First-principles data

Calculations on CoGePtSi (space group P4mm, no. 99) with HSE (remark: doubtful: a missing or small moment may come from starting with too little spin, or none) yield a B_0 of 190 GPa.
Calculations on strontium iridium germanide (Sr2IrGe) (space group R3m, no. 160) with MACE-MPA-0 (machine-learned potential) yield a B_0 of 29 GPa.